Formula  Case  Functional  Remark  Result
perovskite-phase BaZrO₃ with Y occupying 1 of the Zr sites and F occupying 1 of the O sites in 8 formula units  most stable configuration found, fully relaxed, monoclinic Cm, pseudocubic a ≤ b ≤ c  PBEsol  not checked against measurements  lattice constant a 4.194 Å; lattice constant b 4.199 Å; lattice constant c 4.199 Å; volume per formula unit 73.96 Å³; mean bond angle at the anions that join octahedra 168.0 degrees; largest deviation of a cell angle from 90° 0.2 degrees
TiO₂ in the rutile structure with Ti partially replaced by V and Li (3 and 1, respectively, in 16 formula units)  space group P1, lowest-energy configuration sampled, fully relaxed at zero pressure, a ≤ b in the parent rutile frame  r²SCAN+rVV10  not checked against measurements  lattice constant a 4.584 Å; lattice constant b 4.585 Å; lattice constant c 2.934 Å; volume per formula unit 30.83 Å³; largest deviation of a cell angle from 90° 0.8 degrees
(Ca, Zr) co-doped layered hexagonal AlN with 16.7% Ca and 16.7% Zr on the cation sites, layers held flat  on a wurtzite-phase (0001) template at -2% epitaxial strain, single quasirandom Al₃₂Ca₈Zr₈N₄₈ supercell  PBEsol  not checked against measurements  lattice constant a 3.244 Å; lattice constant c 4.767 Å
zincblende Zn₀.₆₇Mg₀.₃₃O with 2.08% of the anion sites occupied by Se  fully relaxed, single Zn₃₂Mg₁₆O₄₇Se SQS  LDA  not checked against measurements  lattice constant a 4.518 Å
wurtzite GaN with Fe on 4.17% of the cation sites  stress-free, one quasi-random Ga46Fe2N48 cell  r2SCAN  not checked against measurements  lattice constant a 3.186 Å; lattice constant c 5.187 Å
zinc blende GaN with Sr on 12.5% of the cation sites and Ge on 12.5% of the cation sites  stress-free, one quasi-random Ga36Sr6Ge6N48 cell  r2SCAN  not checked against measurements  lattice constant a 4.618 Å
zinc blende AlN with Mg on 6.25% of the cation sites and compensating vacancies on 2.08% of the N sites  stress-free, one quasi-random Al45Mg3N47 cell  r2SCAN  not checked against measurements  lattice constant a 4.398 Å
zinc blende ZnO with Na on 8.33% of the cation sites and In on 8.33% of the cation sites  stress-free, one quasi-random Zn40Na4In4O48 cell  r²SCAN+rVV10  not checked against measurements  lattice constant a 4.607 Å